According to r²SCAN+rVV10 shifted to the HSE06 gap, AgCl₅Zn₂ (Cmcm) has a direct-transition absorption onset at α = 1 × 10⁴ cm⁻¹ of 4.72 eV, a calculated absorption edge offset above E_g of 0.20 eV, a direct-transition absorption onset at α = 10 × 10⁴ cm⁻¹ of 5.87 eV, an α_direct at λ = 589 nm of 0.00 per μm and a η_max of an ideal 0.5 μm thick solar cell (direct transitions only) of 0.0 %. At the DFT-r2SCAN level, CaIn₂Pd₂ (P2₁/m) (remark: metallic, and in good metals electrons carry most of the heat) shows a bulk-to-shear modulus ratio of 2.85, a compressional wave velocity of 3.91 km/s, a S-wave velocity V_S of 1.91 km/s, an average acoustic velocity of 2.15 km/s, a Debye temperature θ_D of 229 K and a minimum phonon thermal conductivity of 0.55 W m⁻¹ K⁻¹. At the r²SCAN+rVV10 level, FrCuAmS3 (Cmcm) shows a Cu-site μ_spin magnitude (incl. SOC) of 0.21 μB, an Am-site μ_spin magnitude (incl. SOC) of 5.32 μB and a S-site μ_spin magnitude (incl. SOC) of 0.15 μB. According to r²SCAN+rVV10, Rb3Sb2OCl10 (I4/mmm) has a nearest-neighbour Sb–O distance of 1.93 Å, a nearest-neighbour Sb–Cl distance of 2.47 Å and a nearest-neighbour Rb–Cl distance of 3.33 Å.